Crystal; Space group; System; Theory; Density of states within about 0.4 eV of the Fermi level [states/eV per atom]
Mg4Pt2Ag; R-3m; point defect H(i)[0], 28-atom cell; PBEsol; 0.328